Relaxed structures from a DFT study of the reaction Co(CO)3(NO)* → Co(CO)3* + NO* on Si-terminated CoSi2(111) precovered with 5.4 CH3 per nm²

They can include metastable forms and reference structures, such as a clean host or a free molecule. Learned potentials proposed many of the starting structures, and made any amorphous part.

A slab (C6Co36H18Si72), relaxed in rev-vdW-DF2 with the first 54 atoms held:
132
Lattice="11.3475 0 0 -5.6737 9.8272 0 0 0 27.5" pbc="T T F"
Si 0 2.184 6
Si 3.783 2.184 6
Si 7.565 2.184 6
Si -1.891 5.46 6
Si 1.891 5.46 6
Si 5.674 5.46 6
Si -3.782 8.735 6
Si 0 8.735 6
Si 3.783 8.735 6
Co 1.891 1.092 6.772
Co 5.674 1.092 6.772
Co 9.456 1.092 6.772
Co 0 4.368 6.772
Co 3.783 4.368 6.772
Co 7.565 4.368 6.772
Co -1.891 7.643 6.772
Co 1.891 7.643 6.772
Co 5.674 7.643 6.772
Si 0 0 7.544
Si 3.783 0 7.544
Si 7.565 0 7.544
Si -1.891 3.276 7.544
Si 1.891 3.276 7.544
Si 5.674 3.276 7.544
Si -3.783 6.552 7.544
Si 0 6.552 7.544
Si 3.783 6.552 7.544
Si 1.891 1.092 9.088
Si 5.674 1.092 9.088
Si 9.456 1.092 9.088
Si 0 4.368 9.088
Si 3.783 4.368 9.088
Si 7.565 4.368 9.088
Si -1.891 7.643 9.088
Si 1.891 7.643 9.088
Si 5.674 7.643 9.088
Co 0 0 9.861
Co 3.783 0 9.861
Co 7.565 0 9.861
Co -1.891 3.276 9.861
Co 1.891 3.276 9.861
Co 5.674 3.276 9.861
Co -3.783 6.552 9.861
Co 0 6.552 9.861
Co 3.783 6.552 9.861
Si 0 2.184 10.633
Si 3.783 2.184 10.633
Si 7.565 2.184 10.633
Si -1.891 5.46 10.633
Si 1.891 5.46 10.633
Si 5.674 5.46 10.633
Si -3.782 8.735 10.633
Si 0 8.735 10.633
Si 3.783 8.735 10.633
Si 5.675 3.247 12.148
Si 1.915 3.274 12.131
Si -0.007 6.53 12.135
Si 3.771 6.542 12.149
Si 7.537 6.517 12.139
Si -1.9 9.807 12.135
Si 9.434 3.238 12.157
Si 1.887 9.808 12.154
Si 5.647 9.797 12.157
Co 0 2.165 12.898
Co 3.767 2.151 13.02
Co -1.932 5.417 12.988
Co 1.866 5.442 13.021
Co 5.642 5.426 13.04
Co -3.826 8.695 12.99
Co -0.036 8.7 13.018
Co 7.564 2.138 13.057
Co 3.752 8.735 13.055
Si 1.875 1.073 13.508
Si -0.013 4.34 13.507
Si -1.92 7.613 13.502
Si 5.658 1.069 13.556
Si 3.761 4.344 13.555
Si 7.542 4.345 13.572
Si 1.874 7.622 13.558
Si 5.651 7.616 13.567
Si 9.518 1.114 13.665
Si 0.579 2.499 15.189
Si -1.236 5.84 15.245
Si -3.105 9.085 15.242
Si 4.416 2.541 15.328
Si 8.2 2.549 15.303
Si 2.53 5.807 15.33
Si 6.332 5.824 15.338
Si 0.639 9.088 15.279
Si 4.431 9.077 15.3
Co 2.517 1.452 15.627
Co 0.641 4.699 15.622
Co 4.45 4.737 15.642
Co -1.218 8.011 15.582
Co 6.333 1.449 15.675
Co 8.256 4.738 15.679
Co 2.545 8.013 15.679
Co 6.357 8.035 15.67
Co 10.079 1.434 15.96
Si 8.16 0.329 16.546
Si 0.676 0.354 16.514
Si -1.23 3.657 16.519
Si 4.424 0.352 16.62
Si 2.529 3.63 16.617
Si 6.324 3.643 16.645
Si -3.095 6.932 16.622
Si 0.639 6.906 16.621
Si 4.444 6.91 16.644
C 4.367 0.323 18.516
C 6.363 3.546 18.541
C 2.42 3.588 18.512
C -3.132 6.895 18.521
C 0.611 6.86 18.518
C 4.459 6.982 18.54
H 1.659 2.85 18.815
H 5.368 0.115 18.924
H 4.022 1.288 18.909
H 5.66 2.78 18.895
H 7.375 3.26 18.867
H 2.123 4.569 18.904
H -0.027 6.037 18.876
H 7.608 6.048 18.869
H 1.626 6.709 18.909
H 5.459 6.737 18.923
H -2.116 6.766 18.919
H -3.562 7.824 18.923
H 0.231 7.81 18.918
H 4.199 8 18.87
H -2.003 9.375 18.865
H 3.383 3.312 18.963
H 6.092 4.505 19.003
H 3.741 6.269 18.971
